First-principles data

- Li3PSe4 (P-43m): r2SCAN average volume per atom 30.5 Å³/atom